Computed values

With SCAN, we obtain for orthorhombic HfTa2Si6 in C222 a density of states N(E) averaged over approximately EF ± 0.4 eV of 0.231 states/eV per atom.
With rVV10, we obtain for trigonal Si2CGe in P3m1 ((0001) biaxial strain ε∥ = +2%, ordered-cell indexing) a density of states N(E) averaged over approximately EF ± 0.4 eV of 0.123 states/eV per atom.